compound	symmetry	system	functional	ionization potential (IP) [eV]
BaPbF$_6$(11-20)	No. 148	11.1-Å-thick slab	sX-LDA	11.40
Ti$_2$TeSe$_6$	No. 12	ultrathin sheet, 1 layer thick	rVV10	5.59